| crystal | symmetry | system | method | result |
|---|---|---|---|---|
| Ca2AlNbO6 | I4/m | cell parameters taken from Sr2AlNbO6 | optPBE-vdW | wavenumber of the lowest-lying optical phonon at the Brillouin zone centre (negative if imaginary) -109.8 cm⁻¹ |
| Mg2CoSn | P6_3/mmc | ε_[11-20] = -2%, uniaxial | HSE06 | wavenumber of the lowest-lying optical phonon at the Brillouin zone centre (negative if imaginary) 84.84 cm⁻¹ |
| NbRuCu2 | P4/mmm | - | PBEsol | wavenumber of the lowest-lying optical phonon at the Brillouin zone centre (negative if imaginary) 157.0 cm⁻¹; phonon-limited basal-plane resistivity at room temperature 18.89 uOhm cm; phonon-limited electrical resistivity ρc at room temperature 41.09 uOhm cm; λe-ph 0.470; average distance an electron travels between collisions at room temperature 4.436 nm |
| MgZrMn4 | F-43m | - | HSE06 | wavenumber of the lowest-lying optical phonon at the Brillouin zone centre (negative if imaginary) 97.35 cm⁻¹ |
| KBC | P-6m2 | - | LDA | wavenumber of the lowest-lying optical phonon at the Brillouin zone centre (negative if imaginary) 170.8 cm⁻¹ |
| Ti3C2N | P-3m1 | +2.4% uniaxial strain along [1-100] | HSE06 | wavenumber of the lowest-lying optical phonon at the Brillouin zone centre (negative if imaginary) 178.9 cm⁻¹ |
| MgGa2GeN4 | I-42m | - | PBEsol | wavenumber of the lowest-lying optical phonon at the Brillouin zone centre (negative if imaginary) 201.6 cm⁻¹; mean clamped-ion dielectric constant 5.534; direction-averaged n(0) 2.352 |
| TaRu3Ge2 | P4/mmm | ε_[001] = +0.8%, uniaxial | PET-OMat-S (machine-learned potential) | wavenumber of the lowest-lying optical phonon at the Brillouin zone centre (negative if imaginary) 54.28 cm⁻¹ |
| CdHg3Te4 | Amm2 | +3.6% shear strain between [001] and [100] | PET-MAD-S 1.6 (machine-learned potential) | wavenumber of the lowest-lying optical phonon at the Brillouin zone centre (negative if imaginary) 12.87 cm⁻¹ |
| Mg2CdHgTe4 | P3m1 | +2% (0001) biaxial strain | r2SCAN | wavenumber of the lowest-lying optical phonon at the Brillouin zone centre (negative if imaginary) 21.67 cm⁻¹ |
| cubic V3Si | - | ε_[110] = -1%, uniaxial | PET-MAD-S 1.6 (machine-learned potential) | wavenumber of the lowest-lying optical phonon at the Brillouin zone centre (negative if imaginary) 171.9 cm⁻¹ |
| AuAsTe4 | C2/m | ε_[100] = -1.5%, uniaxial | PBEsol | wavenumber of the lowest-lying optical phonon at the Brillouin zone centre (negative if imaginary) 47.23 cm⁻¹ |